Calculated properties

HCl on PtSi(011) (axes b < a < c), Si termination, precovered with 6.3 Cl per nm², 1.58 nm² surface supercell
functional: RPBE//rev-vdW-DF2
remark: the same calculation in rev-vdW-DF2 missed its lab check on clean surfaces
binding energy to the surface (negative if bound): 0.02 eV
weakening of adsorption relative to the clean surface (positive if weaker): -0.03 eV

metathesis reaction Rh(C2H5)Cl2 + Zn(C2H5)2 → Rh(C2H5)2Cl + Zn(C2H5)Cl in the gas phase
functional: ωB97M-V//ωB97X-D3(BJ)
remark: not checked against measurements; a ground state's spin is unsure
enthalpy change of the reaction at 298 K: -137.7 kJ/mol
reaction free energy ΔG at 100 °C and 1 bar: -132.6 kJ/mol
reaction free energy ΔG at 200 °C and 1 bar: -131.3 kJ/mol
reaction free energy ΔG at 300 °C and 1 bar: -129.9 kJ/mol
reaction free energy ΔG at 400 °C and 1 bar: -128.6 kJ/mol

Ta at the coincidence interface of Cu(111) with C-terminated 3C-SiC(-1-1-1), one solute atom per 0.72 nm², matched at 13:9 surface cells, rotated by 13.9°, SiC strained by -1.4% and -1.4%
functional: RPBE
remark: not checked against measurements; an idealized interface, with no sites tried inside the SiC
E_seg at the most favorable segregation site, relative to a substitutional site in bulk Cu (negative if bound): -1.54 eV

trigonal W2C in P-31m, manganese diffusing by the vacancy mechanism, occupying the W lattice site, associated with a missing W atom
functional: RPBE on r²SCAN geometries
remark: not checked against measurements; a lower path may be missing; activation energies built on it missed their lab check
activation energy for migration in the [001] direction: 2.63 eV
E_m (3D), upper bound: 2.72 eV
E_saddle,max (solute hops) − E_min (solute–vacancy pair): 1.57 eV

orthorhombic IrSi in Pnma, (101) facet, MnP-type lattice, b < a < c, 16.6 Å slab in a relaxed 1×1 cell, cleavage between atomic planes with 0.98 Å separation, both surfaces ending in Si, the Ir atom 0.40 Å deeper than the outermost atom
functional: r²SCAN
z − z_bulk (z along the outward surface normal): -0.09 Å
displacement parallel to the surface from the ideal bulk site: 0.04 Å
q_Bader: -1.09 e
nearest Ir–Si separation: 2.453 Å

monoclinic BiSbTe3 in P2/m, rhodium at the bismuth position (RhBi), chemically ordered alloy, elemental reservoirs (Δμ_i = 0 for all species)
functional: rev-vdW-DF2 with HSE06 band edges
remark: an unsure finite-size correction; not checked against measurements
midgap formation energy: 0.33 eV
preferred defect charge q with the electron chemical potential at mid-gap: 0.00 e

O/Ru(0001) at θ = 1/4 ML, hcp hollow sites, (2×2), band of the C-H stretch of CH3 bonded to N (the 3rd highest in wavenumber of 4 such; one mode per cell) at the reacting site after the step Hf(NMe2)4 → Hf(NMe2)3* + NMe2*, 1.0 nm² supercell
functional: PBEsol
remark: not checked against measurements; the product may have lower forms
absolute IR intensity A per cell (E-field perpendicular to the surface): 4.3 km/mol

CHCHCCHCC/Ir(100) adsorption system
functional: r²SCAN+rVV10//rev-vdW-DF2
remark: the same calculation in rev-vdW-DF2 missed its lab check
E_f (vs. CH4(g), H2(g)): 5.75 eV

Si-site B complexed with H in the vicinity of the Si(001)–Si4O5N2 interface, in the silicon, 3.5 Å away from interface 1
functional: TASK
remark: one site in one model; shallow levels aren't counted
charge state stable for all Fermi levels in the Si band gap: 0.00 e

metathesis reaction SnH3(CH3) + SiH4 → SnH4 + SiH3CH3 in the gas phase
functional: ωB97X-D3(BJ)
ΔS_r(T = 298 K, P = 1 bar): -4.5 J/(mol K)
zero-point energy difference (products minus reactants): -0.3 kJ/mol

initially bare amorphous InGaZnO4, after adsorbing 6.0 HBr per nm², removal of one surface atom as InBr3(g), 1.16 nm² cell
functional: HSE06//r²SCAN+rVV10
remark: not checked against measurements; a rebuilt layer, which a real surface needn't reach; an upper bound; one patch of a glass that a learned potential made
lowest removal energy found among the sites, with any ligands supplied by the surface: 3.43 eV

Si-Si bond oxidation of SiH3-SiH3 (silicon cluster model) by Br2 in aqueous solution, 3 additional explicit water molecules, 1 M etchant, single-step oxidation
functional: ωB97M-V/SMD//B3LYP-D4
remark: this method missed its lab check
ΔE‡_elec(gas) contribution to ΔG‡ (25 °C): 46.8 kJ/mol
continuum solvation contribution to ΔG‡ at 25 °C: -0.4 kJ/mol
vibrational zero-point term in the activation Gibbs energy at T = 25 °C: 1.2 kJ/mol
thermal enthalpy part of the Gibbs energy barrier at 25 °C: 2.3 kJ/mol
−TΔ‡S (25 °C): 41.0 kJ/mol

gas-phase dissociation Te(NEt2)(OH)⁺ → Te(NEt2) + OH⁺
functional: ωB97M-V//ωB97X-D3(BJ)
remark: not checked against measurements; the ion is at best metastable
D(0 K): 8.32 eV

MgZnO2 (Pmc2₁) with 6.25% Nb substitution for Zn (1.3×10²¹ cm⁻³), ordered alloy, neutral dopants in a periodic supercell, undoped r2SCAN lattice parameters, without SOC
functional: TASK on r²SCAN geometries
remark: the same calculation in HSE06 missed its lab check
Drude optical mass parallel to a for the undoped host bands rigidly filled with the same number of conduction electrons: 0.502 m0
optical mass for E ∥ b in the rigid-band model of the undoped crystal at matched electron density: 0.531 m0
optical effective mass for E ∥ c (pure host, rigid bands, equal electron count): 0.513 m0

oxidative addition reaction MoBr4 + CH3CH2I → Mo(C2H5)Br4I in the gas phase
functional: r²SCAN-D4 on a saddle from the learned potential OrbMol-v2
remark: not checked against measurements; DFT didn't confirm this saddle; backside and radical paths weren't searched
triplet-path TS energy relative to the isolated reactants (electronic, no ZPE): 144.9 kJ/mol

bare w-ZnO(10-10), C atom (in C2H5; bonded to 3 H and C) of the adsorbed product of the step ZnEt2 → ZnEt* + Et*, adsorbed at an areal density of 0.75/nm²
functional: r²SCAN ΔSCF on r²SCAN+rVV10 geometries
remark: not checked against measurements; the product may have lower forms
C 1s binding energy shift vs. C bonded to 3 H and C in gas-phase DEZ: -1.01 eV
initial-state part of the C 1s shift (relative to C bonded to 3 H and C in gaseous ZnEt2): 0.46 eV
C 1s CLS, final-state part, vs. C bonded to 3 H and C in ZnEt2(g): -1.47 eV